BiSbSe2Te, freestanding sheet, bilayer, parallel stacking, Se over Sb / PBEsol+D3 / CBM depth below vacuum: 4.76 eV
NbS2, freestanding sheet / LDA / vacuum work function: 6.34 eV
ordered In0.5Ga0.5S, freestanding sheet / PET-OMAD-S+D3(BJ) (machine-learned potential) / enthalpy of formation: -0.55 eV per atom
ordered Zr0.5Hf0.5O2 (Cmmm) / HSE06@PBE / theoretical energy band gap: 5.54 eV
ordered GeS0.5Te0.25Se0.25 (Pm), (3,3) superlattice / r2SCAN0 / theoretical energy band gap: 1.28 eV
ZrLu (P-6m2), (1,1) superlattice / r2SCAN+rVV10 / D(E) averaged from about 0.4 eV below to about 0.4 eV above EF: 1.158 states/eV per atom
ordered Sn0.5Ge0.5SSe (P3m1), (2,2) superlattice / PET-MAD-S 1.6+D3(BJ) (machine-learned potential) / enthalpy of formation: -0.36 eV per atom
ordered PtGe0.5Si0.5 (Pmn21) / PBE / V/N: 16.1 Å³ per atom
Pd3Au2 (Immm) / MACE-MPA-0 (machine-learned potential) / enthalpy of formation: -0.07 eV per atom
PbSnSSe (P3m1), (1,1) superlattice / PBEsol / enthalpy of formation: -0.43 eV per atom
CoNiGeSi (Pmn21), 2 + 2 superlattice / PBE / enthalpy of formation: -0.39 eV per atom
BiSbS3, freestanding sheet, 2L, θ = 180°, S atop S / HSEsol (remark: doubtful) / VBM depth below vacuum: 6.52 eV
SnS2, freestanding sheet, bilayer, parallel stacking, S over S / PBE+D3(BJ) / unit-cell parameter a: 3.658 Å / average nearest-neighbour interatomic distance: 2.582 Å / thickness between the outermost atoms: 9.563 Å / centre-to-centre interlayer spacing: 6.592 Å
Y2AgRbF8 (P21/m), (2,2) superlattice / LDA / electron band mass: 0.76 mₑ
ordered Ba0.5Sr0.5F2 (P4/nmm), (2,2) superlattice / PBE / crystallographic density Dx: 4.472 g/cm^3 / average nearest-neighbour interatomic distance: 2.612 Å / unit-cell parameter a: 4.278 Å / c: 12.21 Å / Ba–neighbour distance averaged over the 8 closest atoms: 2.680 Å / Sr–neighbour distance averaged over the 8 closest atoms: 2.578 Å
Na2Mg2SbAs (Pmma), 1 + 1 superlattice / PET-MAD-S 1.6 (machine-learned potential) / V/N: 25.0 Å³ per atom